DFT results

| crystal | symmetry | method | remark | ΔE_f [eV/atom] |
|---|---|---|---|---|
| Zr8CuRuRh2 | I4/mmm | DFT (r2SCAN) | - | -0.44 |
| Al2As3Ga | Immm | DFT (LDA) | - | -0.18 |
| IrMo3Nb4 | Pmmm | DFT (PBEsol) | - | -0.23 |
| B2Fe2Ga | Cmmm | r2SCAN+rVV10 | doubtful: it includes the strain energy of another functional's geometry | -0.16 |
| AgHfSc2 | P4/mmm | DFT (r2SCAN) | - | -0.11 |
| CdF6InW | P312 | MS-PBEl | doubtful: it relaxed to a cell whose proportions differ from the given one's by over 8% | -1.76 |
| Ag3Bi4ZnZr4 | I4mm | r2SCAN+SOC | - | -0.19 |
| CdPbS2 | Amm2 | r2SCAN+rVV10+SOC | - | -0.54 |